TaC2O4 in Fmmm
functional: r2SCAN+rVV10
formation energy: -1.72 eV atom⁻¹

YbBr2 (ytterbium(II) bromide) in Pnnm
functional: HSE06
theoretical energy band gap: 3.18 eV

Sc3Ni15Rh5P6 in R3m
functional: r²SCAN
net spin moment: 0.00 μB per atom

LiSrP in P63/mmc
functional: G0W0 with spin-orbit coupling
theoretical energy band gap: 2.48 eV